When an O atom (neighbours Ga at 1.84 Å (which has 4 O), Ga at 1.87 Å (3 O), Zn at 1.94 Å (5 O); 3.18 Å from the defect) at an O vacancy holding one H (charge 0; as H on metal; the missing O was bonded to 1 Ga and 3 Zn; nearest metals Zn at 1.7 Å, Zn at 1.9 Å, Ga at 2.1 Å, Zn at 2.2 Å and In at 3.4 Å) in InGaZnO4 in the amorphous state is calculated with DFT (r2SCAN) (remark: a learned potential made the glass; it may ionize in a larger cell; this form is never the stable one in HSE06), the spin-up minus spin-down s-electron count in the atomic PAW sphere is 0.005 electrons and the l = 1 projected spin population in the atom's PAW augmentation sphere is 0.060 electrons.